At the LAK level, V3AsP2 (space group #63) (remark: doubtful: it includes the strain energy of another functional's geometry) shows a mixing enthalpy with respect to P63/mmc VP and P63/mmc VAs of 7.771 meV per atom.

According to WC, V6As5P (space group #189) (remark: doubtful: it includes the strain energy of another functional's geometry) has a mixing enthalpy with respect to P63/mmc VP and P63/mmc VAs of 2.863 meV per atom.